Relaxed structures from a DFT study of a neutral S atom on As's site in clean AlAs(110)

They can include metastable forms and reference structures, such as a clean host or a free molecule. Learned potentials proposed many of the starting structures, and made any amorphous part.

A slab (Al54As53H12S, net moment 1 μB), relaxed in r2SCAN+rVV10 with the first 24 atoms held:
120
Lattice="12.0183 0 0 0 11.331 0 0 0 30" pbc="T T F"
H 0 0.912 6
H 4.006 0.912 6
H 8.012 0.912 6
H 2.003 3.366 6.041
H 6.009 3.366 6.041
H 10.015 3.366 6.041
H 0 6.578 6
H 4.006 6.578 6
H 8.012 6.578 6
H 2.003 9.031 6.041
H 6.009 9.031 6.041
H 10.015 9.031 6.041
Al 0 0 7.29
Al 4.006 0 7.29
Al 8.012 0 7.29
As 2.003 4.249 7.29
As 6.009 4.249 7.29
As 10.015 4.249 7.29
Al 0 5.665 7.29
Al 4.006 5.665 7.29
Al 8.012 5.665 7.29
As 2.003 9.915 7.29
As 6.009 9.915 7.29
As 10.015 9.915 7.29
As 0 1.34 9.325
As 4.006 1.34 9.325
As 8.012 1.34 9.324
Al 2.003 2.753 9.256
Al 6.009 2.753 9.258
Al 10.015 2.754 9.257
As 0 7.006 9.324
As 4.006 7.007 9.323
As 8.012 7.006 9.325
Al 2.003 8.42 9.257
Al 6.009 8.419 9.257
Al 10.015 8.419 9.257
As 2.003 4.168 11.271
As 6.009 4.168 11.274
As 10.015 4.169 11.273
Al 0 5.584 11.307
Al 4.006 5.584 11.306
Al 8.012 5.584 11.31
As 2.003 9.834 11.274
As 6.01 9.834 11.274
As 10.015 9.833 11.274
Al -0.001 11.249 11.31
Al 4.007 11.249 11.312
Al 8.012 11.249 11.309
As 0 1.339 13.303
As 4.007 1.338 13.306
As 8.012 1.34 13.302
Al 2.004 2.754 13.282
Al 6.009 2.756 13.289
Al 10.015 2.755 13.286
As 0.001 7.004 13.3
As 4.007 7.004 13.298
As 8.011 7.003 13.305
Al 2.004 8.42 13.286
Al 6.009 8.421 13.287
Al 10.014 8.418 13.286
As 2.005 4.169 15.29
As 6.009 4.167 15.302
As 10.014 4.168 15.297
Al -0.001 5.583 15.293
Al 4.009 5.587 15.294
Al 8.011 5.586 15.303
As 2.004 9.836 15.296
As 6.01 9.835 15.297
As 10.013 9.836 15.294
Al -0.001 11.248 15.297
Al 4.008 11.251 15.305
Al 8.011 11.251 15.297
As 4.008 1.336 17.308
As 8.012 1.336 17.297
As 12.015 1.338 17.294
Al 2.002 2.749 17.292
Al 6.012 2.757 17.318
Al 10.012 2.755 17.307
As 4.009 7.008 17.284
As 8.014 7.012 17.296
As 12.016 7.017 17.279
Al 2.009 8.424 17.307
Al 6.008 8.427 17.312
Al 10.013 8.433 17.31
As 1.999 4.181 19.288
As 6.013 4.158 19.335
As 10.01 4.151 19.329
Al 4.018 5.594 19.287
Al 8.01 5.584 19.282
Al 12.002 5.585 19.255
As 1.998 9.82 19.33
As 6.013 9.813 19.341
As 10.017 9.819 19.339
Al 4.007 11.24 19.302
Al 8.011 11.249 19.292
Al 0.001 11.253 19.289
As 4.017 1.338 21.332
As 0.019 1.368 21.304
As 7.991 1.362 21.294
Al 2.045 2.772 21.293
As 0.007 7.033 21.262
As 3.994 7.041 21.276
As 8.009 7.003 21.303
Al 5.984 2.82 21.431
Al 10.008 2.765 21.386
Al 6.011 8.445 21.422
Al 10.001 8.447 21.412
Al 2.009 8.468 21.41
Al 4.063 4.979 22.513
Al 11.943 5.167 22.75
Al 0.004 10.822 22.837
Al 4.007 10.774 22.838
Al 8.009 10.83 22.835
Al 7.989 5.152 22.864
S 1.944 4.152 23.19
As 10.024 3.975 23.54
As 10.016 9.679 23.536
As 5.995 4.004 23.602
As 1.988 9.659 23.556
As 6.024 9.664 23.556

A slab (Al54As53H12S, net moment 1 μB), relaxed in r2SCAN+rVV10 with the first 24 atoms held:
120
Lattice="12.0183 0 0 0 11.331 0 0 0 30" pbc="T T F"
H 0 0.912 6
H 4.006 0.912 6
H 8.012 0.912 6
H 2.003 3.366 6.041
H 6.009 3.366 6.041
H 10.015 3.366 6.041
H 0 6.578 6
H 4.006 6.578 6
H 8.012 6.578 6
H 2.003 9.031 6.041
H 6.009 9.031 6.041
H 10.015 9.031 6.041
Al 0 0 7.29
Al 4.006 0 7.29
Al 8.012 0 7.29
As 2.003 4.249 7.29
As 6.009 4.249 7.29
As 10.015 4.249 7.29
Al 0 5.665 7.29
Al 4.006 5.665 7.29
Al 8.012 5.665 7.29
As 2.003 9.915 7.29
As 6.009 9.915 7.29
As 10.015 9.915 7.29
As 0 1.34 9.325
As 4.006 1.34 9.324
As 8.012 1.34 9.325
Al 2.003 2.754 9.257
Al 6.009 2.754 9.257
Al 10.015 2.753 9.257
As 0 7.006 9.324
As 4.006 7.005 9.325
As 8.012 7.006 9.324
Al 2.003 8.419 9.256
Al 6.009 8.419 9.256
Al 10.015 8.419 9.257
As 2.003 4.169 11.274
As 6.01 4.169 11.274
As 10.015 4.167 11.274
Al -0.001 5.584 11.308
Al 4.006 5.583 11.31
Al 8.013 5.584 11.308
As 2.003 9.834 11.271
As 6.009 9.834 11.271
As 10.015 9.835 11.273
Al 0 11.25 11.311
Al 4.006 11.249 11.309
Al 8.012 11.25 11.311
As 0 1.339 13.305
As 4.006 1.339 13.302
As 8.012 1.339 13.305
Al 2.003 2.755 13.286
Al 6.009 2.755 13.286
Al 10.015 2.754 13.288
As 4.006 7.004 13.305
As 8.015 7.004 13.301
As 12.016 7.004 13.301
Al 2.002 8.419 13.282
Al 6.01 8.419 13.282
Al 10.015 8.425 13.287
As 2.001 4.168 15.296
As 6.011 4.168 15.296
As 10.015 4.158 15.304
Al 4.006 5.58 15.298
Al 8.016 5.581 15.295
Al 12.014 5.581 15.295
As 2.003 9.837 15.287
As 6.009 9.837 15.287
As 10.015 9.843 15.296
Al 0.003 11.257 15.307
Al 4.006 11.253 15.299
Al 8.01 11.257 15.307
As 0.012 1.34 17.312
As 4.006 1.349 17.293
As 8 1.34 17.312
Al 10.015 2.747 17.324
Al 2.009 2.773 17.321
Al 6.003 2.773 17.321
As 4.006 7.011 17.293
As 8.016 7.005 17.286
As 12.014 7.005 17.286
Al 1.999 8.421 17.29
Al 6.013 8.421 17.29
Al 10.015 8.428 17.304
As 10.015 4.134 19.344
As 2.007 4.172 19.347
As 6.005 4.172 19.347
Al 4.006 5.583 19.271
Al 8.023 5.578 19.274
Al 12.007 5.578 19.274
As 2.024 9.813 19.309
As 5.989 9.813 19.309
As 10.015 9.824 19.32
Al 0.005 11.25 19.31
Al 8.007 11.25 19.31
Al 4.006 11.278 19.295
S 4.006 7.007 21.184
As 0.025 1.358 21.317
As 4.006 1.381 21.307
As 7.988 1.358 21.317
As 0.014 7.009 21.276
As 7.998 7.009 21.276
Al 2.033 8.416 21.343
Al 5.979 8.416 21.343
Al 2.017 2.834 21.449
Al 5.995 2.834 21.449
Al 10.015 2.761 21.433
Al 10.015 8.443 21.383
Al 0.009 10.786 22.808
Al 4.006 10.824 22.813
Al 8.003 10.786 22.808
Al 0.004 5.168 22.863
Al 8.009 5.168 22.863
Al 4.006 5.553 23.228
As 10.015 4.021 23.539
As 2.033 4.11 23.511
As 5.979 4.11 23.511
As 2.033 9.596 23.476
As 5.979 9.596 23.476
As 10.015 9.653 23.522

A slab (Al54As53H12S, net moment 1 μB), relaxed in r2SCAN+rVV10 with the first 24 atoms held:
120
Lattice="12.0183 0 0 0 11.331 0 0 0 30" pbc="T T F"
H 0 0.912 6
H 4.006 0.912 6
H 8.012 0.912 6
H 2.003 3.366 6.041
H 6.009 3.366 6.041
H 10.015 3.366 6.041
H 0 6.578 6
H 4.006 6.578 6
H 8.012 6.578 6
H 2.003 9.031 6.041
H 6.009 9.031 6.041
H 10.015 9.031 6.041
Al 0 0 7.29
Al 4.006 0 7.29
Al 8.012 0 7.29
As 2.003 4.249 7.29
As 6.009 4.249 7.29
As 10.015 4.249 7.29
Al 0 5.665 7.29
Al 4.006 5.665 7.29
Al 8.012 5.665 7.29
As 2.003 9.915 7.29
As 6.009 9.915 7.29
As 10.015 9.915 7.29
As 0 1.342 9.324
As 4.006 1.342 9.324
As 8.012 1.34 9.324
Al 2.003 2.755 9.261
Al 6.01 2.754 9.257
Al 10.014 2.754 9.256
As 0 7.004 9.324
As 4.006 7.004 9.324
As 8.012 7.007 9.323
Al 2.003 8.418 9.256
Al 6.008 8.419 9.257
Al 10.016 8.419 9.257
As 2.003 4.168 11.284
As 6.012 4.168 11.273
As 10.013 4.168 11.273
Al 4.007 5.582 11.309
Al 8.012 5.588 11.31
Al 12.017 5.582 11.309
As 2.003 9.834 11.271
As 6.008 9.834 11.272
As 10.017 9.834 11.272
Al 0.001 11.249 11.307
Al 4.005 11.249 11.308
Al 8.012 11.247 11.307
As -0.001 1.338 13.302
As 4.007 1.338 13.302
As 8.012 1.327 13.304
Al 2.003 2.748 13.296
Al 6.013 2.75 13.282
Al 10.011 2.749 13.282
As 0.001 7.007 13.298
As 4.006 7.006 13.299
As 8.012 7.014 13.301
Al 2.003 8.423 13.285
Al 6.006 8.428 13.289
Al 10.018 8.427 13.289
As 2.003 4.179 15.309
As 6.013 4.165 15.287
As 10.011 4.165 15.286
Al 4.016 5.583 15.288
Al 8.012 5.586 15.291
Al 12.009 5.582 15.287
As 2.003 9.834 15.297
As 5.996 9.832 15.306
As 10.029 9.833 15.305
Al 8.012 11.238 15.305
Al 0.01 11.261 15.304
Al 3.997 11.262 15.305
As 8.012 1.334 17.289
As 0.005 1.362 17.307
As 4.001 1.362 17.308
Al 2.003 2.766 17.306
Al 6.02 2.761 17.302
Al 10.005 2.761 17.302
As 0.018 6.982 17.29
As 3.989 6.981 17.292
As 8.013 7 17.283
Al 2.004 8.426 17.311
Al 6.005 8.41 17.316
Al 10.019 8.411 17.315
As 6 4.139 19.325
As 10.026 4.138 19.326
S 2.003 4.167 19.287
Al 4.018 5.578 19.292
Al 8.013 5.59 19.284
Al 12.007 5.578 19.286
As 2.003 9.816 19.32
As 6.01 9.813 19.315
As 10.015 9.813 19.315
Al 4.008 11.232 19.281
Al 8.012 11.242 19.285
Al 12.017 11.233 19.278
As 0.001 1.372 21.246
As 4.009 1.371 21.249
As 8.011 1.35 21.279
As 0.023 7.003 21.269
As 3.985 7.005 21.271
As 8.011 7.014 21.282
Al 2.007 2.774 21.415
Al 6.016 2.795 21.426
Al 10.007 2.789 21.423
Al 6.003 8.447 21.391
Al 10.021 8.443 21.388
Al 2.004 8.47 21.412
Al 4.03 5.105 22.769
Al 8.01 5.131 22.807
Al 11.992 5.116 22.783
Al 0.013 10.81 22.777
Al 3.995 10.8 22.77
Al 8.012 10.785 22.786
As 2 4.021 23.485
As 2.002 9.686 23.538
As 5.997 9.675 23.514
As 10.032 9.675 23.508
As 6.018 4.004 23.557
As 10.006 4.002 23.552

A slab (Al54As53H12S, net moment 1 μB), relaxed in r2SCAN+rVV10 with the first 24 atoms held:
120
Lattice="12.0183 0 0 0 11.331 0 0 0 30" pbc="T T F"
H 0 0.912 6
H 4.006 0.912 6
H 8.012 0.912 6
H 2.003 3.366 6.041
H 6.009 3.366 6.041
H 10.015 3.366 6.041
H 0 6.578 6
H 4.006 6.578 6
H 8.012 6.578 6
H 2.003 9.031 6.041
H 6.009 9.031 6.041
H 10.015 9.031 6.041
Al 0 0 7.29
Al 4.006 0 7.29
Al 8.012 0 7.29
As 2.003 4.249 7.29
As 6.009 4.249 7.29
As 10.015 4.249 7.29
Al 0 5.665 7.29
Al 4.006 5.665 7.29
Al 8.012 5.665 7.29
As 2.003 9.915 7.29
As 6.009 9.915 7.29
As 10.015 9.915 7.29
As 0.001 1.341 9.323
As 4.006 1.34 9.323
As 8.011 1.341 9.323
Al 2.004 2.753 9.257
Al 6.008 2.753 9.257
Al 10.015 2.752 9.255
As 4.006 7.003 9.333
As 8.014 7.006 9.323
As 12.017 7.006 9.323
Al 2.003 8.417 9.256
Al 6.01 8.417 9.256
Al 10.015 8.423 9.258
As 2.002 4.168 11.274
As 6.01 4.168 11.274
As 10.015 4.157 11.274
Al 4.006 5.577 11.32
Al 8.016 5.579 11.304
Al 12.014 5.579 11.304
As 2.004 9.835 11.269
As 6.008 9.835 11.269
As 10.015 9.843 11.271
Al 0.003 11.256 11.312
Al 4.006 11.251 11.308
Al 8.009 11.256 11.312
As 0.013 1.337 13.312
As 4.006 1.339 13.302
As 7.999 1.337 13.312
Al 10.015 2.743 13.291
Al 2.013 2.766 13.293
Al 6 2.766 13.293
As 4.006 7.013 13.32
As 8.016 7 13.292
As 12.014 7 13.292
Al 1.994 8.417 13.274
Al 6.018 8.417 13.274
Al 10.015 8.422 13.278
As 2.008 4.186 15.312
As 6.004 4.186 15.312
As 10.015 4.159 15.291
Al 4.006 5.587 15.3
Al 8.022 5.584 15.29
Al 12.009 5.584 15.29
As 2.022 9.812 15.29
As 5.991 9.812 15.29
As 10.015 9.826 15.285
Al 0.003 11.237 15.307
Al 8.009 11.237 15.307
Al 4.006 11.255 15.301
As 0.002 1.332 17.283
As 4.006 1.336 17.287
As 8.011 1.332 17.283
Al 2.002 2.748 17.313
Al 6.011 2.748 17.313
Al 10.015 2.75 17.311
As 0.011 6.992 17.284
S 4.006 7.007 17.268
As 8.002 6.992 17.284
Al 1.992 8.426 17.306
Al 6.02 8.426 17.306
Al 10.015 8.433 17.31
As 10.015 4.143 19.316
As 2.001 4.17 19.297
As 6.012 4.17 19.297
Al 4.006 5.56 19.297
Al 8.024 5.579 19.295
Al 12.007 5.579 19.295
As 2.022 9.791 19.314
As 5.99 9.791 19.314
As 10.015 9.807 19.322
Al 0.004 11.226 19.272
Al 4.006 11.245 19.288
Al 8.008 11.226 19.272
As 4.006 7.028 21.233
As 0.021 1.351 21.251
As 4.006 1.355 21.271
As 7.992 1.351 21.251
As 8.017 7.012 21.285
As 12.014 7.012 21.285
Al 2.018 2.809 21.409
Al 5.994 2.808 21.409
Al 10.016 2.762 21.394
Al 1.996 8.442 21.414
Al 6.016 8.442 21.414
Al 10.016 8.447 21.415
Al 4.006 5.094 22.726
Al 8.014 5.115 22.799
Al 12.016 5.114 22.799
Al 0.005 10.809 22.789
Al 4.006 10.792 22.784
Al 8.007 10.809 22.789
As 2.005 4.016 23.536
As 6.007 4.016 23.536
As 10.015 3.978 23.52
As 2.002 9.674 23.526
As 6.011 9.673 23.526
As 10.015 9.691 23.525

A slab (Al54As53H12S, net moment 1 μB), relaxed in r2SCAN+rVV10 with the first 24 atoms held:
120
Lattice="12.0183 0 0 0 11.331 0 0 0 30" pbc="T T F"
H 0 0.912 6
H 4.006 0.912 6
H 8.012 0.912 6
H 2.003 3.366 6.041
H 6.009 3.366 6.041
H 10.015 3.366 6.041
H 0 6.578 6
H 4.006 6.578 6
H 8.012 6.578 6
H 2.003 9.031 6.041
H 6.009 9.031 6.041
H 10.015 9.031 6.041
Al 0 0 7.29
Al 4.006 0 7.29
Al 8.012 0 7.29
As 2.003 4.249 7.29
As 6.009 4.249 7.29
As 10.015 4.249 7.29
Al 0 5.665 7.29
Al 4.006 5.665 7.29
Al 8.012 5.665 7.29
As 2.003 9.915 7.29
As 6.009 9.915 7.29
As 10.015 9.915 7.29
Al 1.994 8.416 9.25
Al 6.018 8.416 9.25
As 0.011 1.336 9.33
As 4.006 1.338 9.324
As 8.001 1.336 9.33
Al 10.015 2.745 9.256
Al 2.011 2.761 9.261
Al 6.001 2.761 9.261
As 4.006 7.014 9.338
As 8.015 7.003 9.32
As 12.015 7.003 9.32
Al 10.015 8.42 9.253
As 2.006 4.183 11.287
As 6.006 4.183 11.287
As 10.015 4.157 11.267
Al 4.006 5.58 11.306
Al 8.023 5.581 11.303
Al 12.008 5.581 11.303
As 2.021 9.812 11.27
As 5.991 9.812 11.27
As 10.015 9.828 11.265
Al 0.003 11.238 11.318
Al 8.01 11.238 11.318
Al 4.006 11.253 11.314
As 0.002 1.33 13.294
As 4.006 1.333 13.296
As 8.01 1.33 13.294
Al 2.003 2.744 13.289
Al 6.01 2.744 13.289
Al 10.015 2.747 13.289
As 0.01 6.986 13.295
S 4.006 6.999 13.276
As 8.002 6.986 13.295
Al 1.988 8.423 13.287
Al 6.024 8.423 13.287
Al 10.015 8.429 13.288
As 2.004 4.182 15.263
As 6.008 4.182 15.263
As 10.015 4.157 15.282
Al 4.006 5.568 15.307
Al 8.023 5.58 15.315
Al 12.008 5.58 15.315
As 2.023 9.806 15.282
As 5.989 9.806 15.282
As 10.015 9.822 15.287
Al 0.004 11.23 15.291
Al 4.006 11.248 15.302
Al 8.009 11.23 15.291
As 4.006 7.014 17.248
As 0.012 1.333 17.262
As 4.006 1.336 17.276
As 8 1.332 17.263
Al 10.015 2.741 17.307
Al 2.011 2.762 17.309
Al 6.002 2.762 17.309
As 8.017 6.999 17.287
As 12.013 6.999 17.287
Al 1.992 8.416 17.324
Al 6.02 8.416 17.324
Al 10.015 8.422 17.323
As 2.002 4.147 19.31
As 6.01 4.147 19.31
As 10.015 4.134 19.311
Al 4.006 5.562 19.262
Al 8.017 5.565 19.289
Al 12.013 5.565 19.289
As 2.004 9.817 19.313
As 6.009 9.817 19.313
As 10.015 9.824 19.314
Al 0.003 11.244 19.279
Al 4.006 11.24 19.286
Al 8.009 11.243 19.279
As 4.006 7.016 21.239
As 0.003 1.35 21.266
As 4.006 1.349 21.269
As 8.009 1.35 21.266
As 8.015 7.016 21.266
As 12.016 7.016 21.266
Al 2.005 2.782 21.406
Al 6.008 2.782 21.405
Al 10.016 2.776 21.406
Al 2.003 8.444 21.401
Al 6.009 8.444 21.401
Al 10.016 8.45 21.403
Al 4.006 5.128 22.769
Al 8.012 5.129 22.79
Al 12.017 5.128 22.789
Al 0.002 10.793 22.789
Al 4.006 10.787 22.786
Al 8.01 10.793 22.79
As 2.005 4.013 23.522
As 6.007 4.013 23.522
As 10.015 4.004 23.524
As 2.003 9.666 23.523
As 6.009 9.666 23.523
As 10.015 9.673 23.525
